Simulation summary

Within r2SCAN+rVV10, monoclinic TlIn5Se8 (space group #12) is found to have a ⟨V_Bader⟩(Tl) of 33.0 Å^3, a ⟨V_Bader⟩(In) of 17.8 Å^3 and a ⟨V_Bader⟩(Se) of 31.8 Å^3. tetragonal YMg2Ag2 (space group #139) was studied in r²SCAN, where its ⟨V_Bader⟩(Y) equals 18.5 Å^3, its ⟨V_Bader⟩(Mg) equals 8.1 Å^3 and its ⟨V_Bader⟩(Ag) equals 38.0 Å^3. Sr3LaAl3TaO12 (space group Cmmm) was studied in r²SCAN, where its ⟨V_Bader⟩(Sr) equals 15.1 Å^3, its ⟨V_Bader⟩(La) equals 16.8 Å^3, its ⟨V_Bader⟩(Al) equals 3.1 Å^3, its ⟨V_Bader⟩(Ta) equals 8.5 Å^3 and its ⟨V_Bader⟩(O) equals 12.4 Å^3. Within r²SCAN, Ba3CaPt8 (space group R3m) is found to have a ⟨V_Bader⟩(Ba) of 21.5 Å^3, a ⟨V_Bader⟩(Ca) of 13.1 Å^3 and a ⟨V_Bader⟩(Pt) of 21.2 Å^3. triclinic AlTi2VO6 (space group #1) was studied in r2SCAN+U, where its ⟨V_Bader⟩(Al) equals 3.2 Å^3, its ⟨V_Bader⟩(Ti) equals 7.6 Å^3, its ⟨V_Bader⟩(V) equals 9.2 Å^3 and its ⟨V_Bader⟩(O) equals 12.1 Å^3. monoclinic MnGaIrO6 (space group #15) was studied in r2SCAN+U, where its ⟨V_Bader⟩(Mn) equals 8.1 Å^3, its ⟨V_Bader⟩(Ga) equals 6.7 Å^3, its ⟨V_Bader⟩(Ir) equals 10.6 Å^3 and its ⟨V_Bader⟩(O) equals 11.2 Å^3. C13H9BrN4 (space group Cc) was studied in r2SCAN+rVV10, where its ⟨V_Bader⟩(C) equals 10.5 Å^3, its ⟨V_Bader⟩(H) equals 6.7 Å^3, its ⟨V_Bader⟩(N) equals 13.2 Å^3 and its ⟨V_Bader⟩(Br) equals 35.9 Å^3. Within r2SCAN+rVV10, triclinic C10H12Cl2CuN4O2 (space group #2) is found to have a ⟨V_Bader⟩(Cu) of 11.0 Å^3, a ⟨V_Bader⟩(C) of 10.0 Å^3, a ⟨V_Bader⟩(O) of 17.6 Å^3, a ⟨V_Bader⟩(N) of 12.7 Å^3, a ⟨V_Bader⟩(H) of 4.7 Å^3 and a ⟨V_Bader⟩(Cl) of 32.1 Å^3. Within r2SCAN+rVV10, monoclinic Bi3SbTe6 (space group #11) is found to have a ⟨V_Bader⟩(Bi) of 27.6 Å^3, a ⟨V_Bader⟩(Sb) of 28.5 Å^3 and a ⟨V_Bader⟩(Te) of 40.8 Å^3. Within r²SCAN, tetragonal Cd2OTe (space group #122) is found to have a ⟨V_Bader⟩(Cd) of 20.3 Å^3, a ⟨V_Bader⟩(O) of 15.0 Å^3 and a ⟨V_Bader⟩(Te) of 39.7 Å^3. Within r2SCAN+rVV10, Ba2Sn2Sb2As (space group C2/m) is found to have a ⟨V_Bader⟩(Ba) of 29.1 Å^3, a ⟨V_Bader⟩(Sn) of 28.2 Å^3, a ⟨V_Bader⟩(Sb) of 43.1 Å^3 and a ⟨V_Bader⟩(As) of 34.5 Å^3. Within r²SCAN, Ag2Au2Sn (space group P4/mbm) is found to have a ⟨V_Bader⟩(Ag) of 17.2 Å^3, a ⟨V_Bader⟩(Au) of 20.7 Å^3 and a ⟨V_Bader⟩(Sn) of 22.1 Å^3. monoclinic Na2Al2SiS6 (space group #9) was studied in r²SCAN, where its ⟨V_Bader⟩(Na) equals 10.4 Å^3, its ⟨V_Bader⟩(Al) equals 5.2 Å^3, its ⟨V_Bader⟩(Si) equals 5.5 Å^3 and its ⟨V_Bader⟩(S) equals 35.4 Å^3. Within r2SCAN+U, monoclinic Ba2CaPuO6 (space group #12) is found to have a ⟨V_Bader⟩(Ba) of 23.8 Å^3, a ⟨V_Bader⟩(Ca) of 11.3 Å^3, a ⟨V_Bader⟩(Pu) of 13.4 Å^3 and a ⟨V_Bader⟩(O) of 14.8 Å^3. Within r²SCAN, monoclinic Sr3PtGe3 (space group #12) is found to have a ⟨V_Bader⟩(Sr) of 20.4 Å^3, a ⟨V_Bader⟩(Pt) of 28.8 Å^3 and a ⟨V_Bader⟩(Ge) of 30.7 Å^3. Within r2SCAN+U, tetragonal Ra2MnPaO6 (space group #139) is found to have a ⟨V_Bader⟩(Ra) of 25.4 Å^3, a ⟨V_Bader⟩(Mn) of 8.5 Å^3, a ⟨V_Bader⟩(Pa) of 15.0 Å^3 and a ⟨V_Bader⟩(O) of 13.7 Å^3. Within r2SCAN+rVV10, monoclinic C5H7NO5S (space group #14) is found to have a ⟨V_Bader⟩(C) of 9.4 Å^3, a ⟨V_Bader⟩(H) of 3.8 Å^3, a ⟨V_Bader⟩(O) of 16.7 Å^3, a ⟨V_Bader⟩(N) of 12.7 Å^3 and a ⟨V_Bader⟩(S) of 3.6 Å^3. orthorhombic MgMnPt2 (space group #65) was studied in r²SCAN, where its ⟨V_Bader⟩(Mg) equals 5.0 Å^3, its ⟨V_Bader⟩(Mn) equals 10.6 Å^3 and its ⟨V_Bader⟩(Pt) equals 22.4 Å^3. hexagonal Eu3MnAlS7 (space group #173) was studied in r²SCAN, where its ⟨V_Bader⟩(Eu) equals 18.7 Å^3, its ⟨V_Bader⟩(Mn) equals 9.7 Å^3, its ⟨V_Bader⟩(Al) equals 4.9 Å^3 and its ⟨V_Bader⟩(S) equals 28.5 Å^3. Within r2SCAN+rVV10, C10H8CuN2O6V2 (space group P-1) is found to have a ⟨V_Bader⟩(N) of 12.3 Å^3, a ⟨V_Bader⟩(H) of 5.4 Å^3, a ⟨V_Bader⟩(Cu) of 10.2 Å^3, a ⟨V_Bader⟩(V) of 7.8 Å^3, a ⟨V_Bader⟩(C) of 10.1 Å^3 and a ⟨V_Bader⟩(O) of 17.1 Å^3. Within r²SCAN, monoclinic La3Pd4Si2 (space group #12) is found to have a ⟨V_Bader⟩(La) of 22.4 Å^3, a ⟨V_Bader⟩(Pd) of 23.6 Å^3 and a ⟨V_Bader⟩(Si) of 18.2 Å^3. monoclinic K2SrVB5O12 (space group #4) was studied in r²SCAN, where its ⟨V_Bader⟩(K) equals 20.4 Å^3, its ⟨V_Bader⟩(Sr) equals 16.8 Å^3, its ⟨V_Bader⟩(V) equals 7.9 Å^3, its ⟨V_Bader⟩(B) equals 1.4 Å^3 and its ⟨V_Bader⟩(O) equals 16.5 Å^3. Na4VO4 (space group P-1) was studied in r2SCAN+U, where its ⟨V_Bader⟩(Na) equals 8.9 Å^3, its ⟨V_Bader⟩(V) equals 8.8 Å^3 and its ⟨V_Bader⟩(O) equals 19.5 Å^3. orthorhombic SrNiGe2 (space group #63) was studied in r²SCAN, where its ⟨V_Bader⟩(Sr) equals 18.0 Å^3, its ⟨V_Bader⟩(Ni) equals 15.7 Å^3 and its ⟨V_Bader⟩(Ge) equals 22.6 Å^3.